Computed values

| Compound | Space group | Method | Polycrystalline transverse sound velocity [km s⁻¹] | ΘD (elastic) [K] |
|---|---|---|---|---|
| RhPt2Zn | Cmmm, orthorhombic | HSEsol | 2.634 | 364.4 |
| Rb2PdSeS | C2/m, monoclinic | PBE0 | 1.825 | 199.2 |
| Zn3HgS3Se | Pm, monoclinic | DFT (PBEsol) | 2.181 | 262.4 |
| CaMgAsN3 | P2_1, monoclinic | PET-OMat-S (machine-learned potential) | 4.016 | 554.8 |
| Ca2WSeO8 | I-4, tetragonal | DFT (r2SCAN) | 2.870 | 408.0 |
| Lu3CuAg2O6 | C2/m, monoclinic | DFT (PBEsol) | 2.042 | 278.1 |
| ScAl3GeO8 | Cm, monoclinic | DFT (PBEsol) | 4.639 | 698.5 |
| La2Ru2SiGe | Imma, orthorhombic | PET-OMAD-S (machine-learned potential) | 2.120 | 255.2 |
| Al3InSnO8 | Cm, monoclinic | DFT (PBEsol) | 3.786 | 555.5 |
| Zn3HgS2Se2 | C2, monoclinic | MACE-MPA-0 (machine-learned potential) | 2.089 | 243.2 |
| Y3LuGa2B2 | Cm | DFT (PBEsol) | 2.993 | 368.6 |
| MgBeZn4Se2Te4 | Cm | PET-OMAD-S+D3(BJ) (machine-learned potential) | 2.080 | 238.0 |